Simulation summary

| formula | space group | theory | σ_abs/V for a small spherical nanoparticle in water at λ = 400–700 nm [μm²/μm³] | σ_abs/V for a small spherical nanoparticle in water at λ = 700–1350 nm [μm²/μm³] |
|---|---|---|---|---|
| CaGa4Al2 | Cmcm, orthorhombic | DFT-r2SCAN | 9.3 | 3.5 |
| MgNbNi6 | P4/mmm, tetragonal | DFT-r2SCAN | 10 | 2.4 |
| Mg4Ir7Si6 | Im-3m, cubic | DFT-r2SCAN | 10 | 6.6 |
| SrRuRhAs2 | I-4m2, tetragonal | DFT-r2SCAN | 18 | 6.0 |